compound & symmetry & system & theory & result \\
\hline
cubic NbPtCu4 & F-43m, cubic & Zn_Cu center, 1 in 16 & HSE06 & DOS within ~0.4 eV of EF 0.349 states/eV per atom \\
monoclinic La8CoCu2 & C2/m, monoclinic & Cd_Cu center, 1 in 6 & r2SCAN & DOS within ~0.4 eV of EF 1.134 states/eV per atom \\
orthorhombic Ta2NbWS8 & Pmm2, orthorhombic & - & MS-B86bl & DOS within ~0.4 eV of EF 0.514 states/eV per atom \\
trigonal RhPt2Ga2 & P-3m1, trigonal & - & r²SCAN+SOC & DOS within ~0.4 eV of EF 0.230 states/eV per atom \\
tetragonal Hf2AgCu & P4mm, tetragonal & neutral V_Cu center, 32-atom cell & PBEsol & DOS within ~0.4 eV of EF 0.526 states/eV per atom \\
trigonal Ba5V5O14 & P-3m1, trigonal & Nb_V center (site 2 of 3), 1 in 5 & LDA & DOS within ~0.4 eV of EF 0.439 states/eV per atom; DOS spin polarization near EF 33.68 %; M_tot per cell 4.607 Bohr magnetons; highest spin magnetic moment among all atomic sites 1.490 Bohr magnetons \\
tetragonal SrPd2ZnGa & I-4m2, tetragonal & neutral V_Pd center, 25-atom cell & WC & DOS within ~0.4 eV of EF 0.453 states/eV per atom \\
monoclinic Sn5Ge3Si4 & Pm, monoclinic & P_Sn center (site 5 of 5), 1 in 10 & PBEsol & DOS within ~0.4 eV of EF 0.191 states/eV per atom \\